Computed values

[r²SCAN+rVV10 shifted to the HSE06 gap] NbRb2S3 (space group P-1): refractive index n at 7° from [100] (λ = 589 nm) = 2.15, index of refraction at 589 nm for light polarized almost perpendicular to the ac-plane = 2.28, refractive index n for 589 nm light polarised at 27° to the c axis = 2.54
[r²SCAN] Sn2Ag8Mg (space group C2/m): imaginary part of the interband dielectric function at 3 eV = 6.6, imaginary part of the interband dielectric function at 5 eV = 3.6
[r²SCAN+U] PtNiZnO4 (space group Imma): 2p orbital population per O atom (occupied states) = 5.1, O 2p-band center vs. VBM (occupied states) = -4.42 eV
[r²SCAN] Hf4ScP5 (space group R-3m): Drude plasma energy ħΩ_p = 4.95 eV, vF,rms = 6.68 ×10⁵ m/s, resistivity–mean free path product (ρλ) = 14.5 ×10⁻¹⁶ Ω m², ωp,min = 4.07 eV, maximum plasma frequency = 5.33 eV, resistivity–mean free path product along the best axis = 12.6 ×10⁻¹⁶ Ω m²
[r²SCAN] Y2PdPt3Si4 (space group P-4m2): absorption cross section per particle volume (C_abs/V) for a small sphere immersed in water, 400 to 700 nm = 21 μm²/μm³, absorption cross section per particle volume (C_abs/V) for a small sphere immersed in water, 700 to 1350 nm = 7.3 μm²/μm³
[r²SCAN] AlMo4W (space group C2/m): shear modulus G = 117 GPa, modulus of elasticity in tension = 302 GPa, ν = 0.29, ρ = 10.6 g/cm^3, bulk modulus = 243 GPa, universal anisotropy index A^U = 0.03
[r²SCAN+rVV10] TlNa2KI4 (space group P2/m): ⟨q_Bader⟩(K) = 0.82 e, ⟨q_Bader⟩(Na) = 0.87 e, ⟨q_Bader⟩(Tl) = 0.58 e, ⟨q_Bader⟩(I) = -0.79 e
[r²SCAN+U+rVV10] MoS2Br12 (space group C2/m): enthalpy of formation = -0.2 eV/atom
[r²SCAN] Y3Ca5S8 (space group R-3m): enthalpy of formation = -2.4 eV/atom
[r²SCAN+rVV10] RbIn2Sn2Br7 (space group Imm2): shortest Sn–Br bond length = 2.70 Å, shortest In–Br bond length = 2.98 Å, shortest Rb–Br bond length = 3.61 Å
[r²SCAN] InY2Ge (space group P2_1/m): mean Bader atomic volume of yttrium = 18.0 Å3, mean Bader atomic volume of indium = 34.0 Å3, mean Bader atomic volume of germanium = 31.8 Å3
[r²SCAN+rVV10 shifted to the HSE06 gap] N3H (space group Cc): lowest photon energy with direct absorption coefficient α_dir ≥ 1 μm⁻¹ = 5.51 eV, calculated onset energy in excess of the band gap Eg = 0.08 eV, lowest photon energy with direct absorption coefficient α_dir ≥ 10 μm⁻¹ = 6.45 eV, coefficient of direct absorption for 589 nm light = 0.00 per μm, photovoltaic efficiency limit of a 0.5 μm film from direct optical transitions = 0.0 %
[r²SCAN] In3Ag2Ca2 (space group C2/m) (remark: metallic, and in good metals electrons carry most of the heat): bulk-to-shear modulus ratio = 2.17, longitudinal elastic wave velocity (vl) = 3.71 km s⁻¹, transverse speed of sound = 1.98 km s⁻¹, average acoustic velocity = 2.22 km s⁻¹, Debye temperature = 227 K, amorphous limit of the lattice thermal conductivity = 0.50 W m-1 K-1
[r²SCAN] Al4Pt2LaSi (space group P4/nmm): ρλ along the worst axis = 30.6 ×10⁻¹⁶ Ω m²
[r²SCAN] ZnIr2La2 (space group C2/c): V/N = 22 Å^3/atom
[r²SCAN] Pt6CoTi (space group P4/mmm): Drude plasma energy ħΩ_p = 4.56 eV, vF,rms = 4.10 ×10⁵ m/s, resistivity–mean free path product (ρλ) = 10.5 ×10⁻¹⁶ Ω m², ωp,min = 4.50 eV, maximum plasma frequency = 4.60 eV, resistivity–mean free path product along the best axis = 10.5 ×10⁻¹⁶ Ω m²